DFT results

Within r²SCAN+rVV10//rev-vdW-DF2, CH₃CH₂OH* on CH₂CHCH₂-precovered Ru(0001), 2.9 CH₂CHCH₂ nm⁻² (slab cell with a surface area of 1.02 nm²) (remark: the same calculation in rev-vdW-DF2 missed its lab check on clean surfaces; it binds differently on the clean surface) is found to have an adsorption energy difference from the bare surface (positive if weaker) of 0.26 eV.